Within r²SCAN, Co2Pd6Ni in Fmmm (-1.5% biaxial strain in the (001) plane) is found to have a D(E) averaged from about 0.2 eV below to about 0.2 eV above E_F of 0.793 states/eV per atom, a degree of spin polarisation around E_F of -62.11 %, a maximum atom-resolved spin moment of 2.232 μB, an E_strain of 3.989 meV per atom and an average in-plane stress (σ_xx + σ_yy)/2 (tensile > 0) of -3.140 GPa.
C8H10 in Pbca (-4.5% biaxial strain in the (100) plane, other dimensions held) was studied in vdW-DF-cx, where its computed E_g equals 5.5 eV.
CsVCl6 in F-43m was studied in HSE06, where its ΔE_f equals -1.4 eV/atom.
Within r²SCAN+D3(BJ), C4Br4S3 in P-1 is found to have a ΔE_f of 0.1 eV/atom.
HfSnZnN in Cmcm was studied in HSE06 (remark: doubtful: it includes the strain energy of another functional's geometry), where its ΔE_f equals -0.2 eV/atom.
Within PBEsol, Ti4ZrSiN2 in P-6m2 (remark: without LO-TO splitting) is found to have a maximum zone-center phonon frequency (no LO-TO splitting) of 596 1/cm.
Within B3LYP, LaTlSeTe in P-6m2 is found to have a computed E_g of 2.6 eV.
Within HSE06, CaAl2Te4 in I422 (+3% (110) biaxial strain) is found to have an average electron effective mass of 0.30 m_0.